Calculated properties

Within PBEsol ΔSCF on r2SCAN+rVV10 geometries, a Ta atom (bonded to 5 Cl, and to 3 Co of the surface) of intact adsorbed TaCl5 on clean Co(0001) (coverage = 1.19/nm2) (remark: its lab check passed, but had no case like this; its calibration, in a metal, may not carry over; about the mean of a spin-split line; less sure for a transition metal in a compound) is found to have a core-level Ta 4f7/2 binding energy (from the Fermi level, calibrated to one measured line) of 23.91 eV.
Within PBEsol ΔSCF on r2SCAN+rVV10 geometries, a surface Ta atom (bonded to 10 Ta, and to Ge of the adsorbate; level with the adsorbate-free surface's top heavy atom) beside reacted GeH4 (split into GeH (on Ta) and 3 × H (on Ta)) on clean Ta(110) (coverage = 0.81/nm2) (remark: its lab check passed, but had no case like this; other products may be lower) is found to have a core-level Ta 4f7/2 binding energy (from the Fermi level, calibrated to one measured line) of 21.76 eV and a core-level Ta 4f7/2 binding-energy shift (relative to the substrate's own line) of 0.19 eV.